DFT-LDA predicts that Sc6YGaN8 [P-1] (remark: doubtful: the gap is so narrow that the bands may be inverted) has a hole conductivity effective mass (directional harmonic mean) of 0.360 m_e.
DFT-LDA gives InGa5Te5Se [No. 8] a hole conductivity effective mass (directional harmonic mean) of 0.290 m_e.
DFT-LDA gives Cd3Br5Cl [No. 8] a hole conductivity effective mass (directional harmonic mean) of 0.863 m_e, a highest zone-center phonon frequency of the computed cell of 214.9 cm-1 and an excess enthalpy over a mechanical mixture of R-3m CdCl2 and R-3m CdBr2 of 2.481 meV per atom.
r2SCAN+D3(BJ) gives PbSn3O8 [Cmmm] a hole conductivity effective mass (directional harmonic mean) of 1.491 m_e.
PBE+D3(BJ) predicts that CuI [No. 156] has a hole conductivity effective mass (directional harmonic mean) of 0.624 m_e. Measurements on CuI (F-43m) find a hole mass of 1.4 m_e (from emission band temperature shift, exciton-electron collision emission).
PBE+D3(BJ) predicts that Sb8Se3S9 [No. 6] has a hole conductivity effective mass (directional harmonic mean) of 0.910 m_e and an excess enthalpy over a mechanical mixture of Pnma Sb2Se3 and Pnma Sb2S3 of 1.980 meV per atom.
DFT-LDA gives a sheet of AuI [P42/ncm] (2 layers) a hole conductivity effective mass (directional harmonic mean) of 0.384 m_e.
DFT (PBEsol) predicts that InGaS3 [No. 155] has a hole conductivity effective mass (directional harmonic mean) of 0.621 m_e, a Voigt–Reuss–Hill shear modulus of 27.59 GPa, a Hill-averaged Young's modulus of 74.82 GPa, an elastic stiffness constant C11 of 138.1 GPa and an elastic stiffness constant C12 of 79.69 GPa.
PBE+D3(BJ) gives a sheet of β-GaS [P63/mmc] (3 layers) a hole conductivity effective mass (directional harmonic mean) of 5.191 m_e.
DFT (PBE) gives Sr2AlIn3S8 [No. 6] (remark: doubtful) a hole conductivity effective mass (directional harmonic mean) of 0.973 m_e.
DFT (r2SCAN) predicts that ScInN2 [R-3m] has a hole conductivity effective mass (directional harmonic mean) of 0.422 m_e.
DFT (r2SCAN) gives ZrO2 [No. 137] (remark: doubtful) a hole conductivity effective mass (directional harmonic mean) of 1.473 m_e.
DFT (PBE) gives CsRbKScH6 [F-43m] a hole conductivity effective mass (directional harmonic mean) of 1.318 m_e, a highest zone-center phonon frequency of the computed cell of 1357 cm-1, a Voigt–Reuss–Hill shear modulus of 11.94 GPa and a Hill-averaged Young's modulus of 29.25 GPa.
DFT-LDA predicts that In2AlGaO6 [R3] (remark: doubtful) has a hole conductivity effective mass (directional harmonic mean) of 1.769 m_e.
optB86b-vdW predicts that PbCdSSe [No. 160] has a hole conductivity effective mass (directional harmonic mean) of 0.474 m_e.
DFT (r2SCAN) gives CdPdO2 [No. 53] (remark: doubtful) a hole conductivity effective mass (directional harmonic mean) of 1.179 m_e.